Calculated properties

* Y-Sc-Ag-Cu compound YScAgCu (P4mm, no. 99), (110)-oriented surface, 7.2 Å thick film: r²SCAN+SOC work function φ 3.34 eV
* magnesium tin oxide (MgSn₇O₈) (Amm2, no. 38): r²SCAN+D3(BJ) mean atomic volume 17.0 Å^3/atom
* Al₂Cs₂P₂O₉ (P-1, no. 2), zinc replacing aluminum, 1/4 substitution: r²SCAN+D3(BJ)-ATM total magnetic moment per cell 1 μB, maximum local spin moment 0.270 μB
* Sc-Ir-Bi compound ScIrBi (F-43m, no. 216): r2SCAN meta-GGA N(E) within ~0.2 eV of E_F 0.809 states/eV per atom, Fermi-surface average of v_F 4.116 10⁵ m/s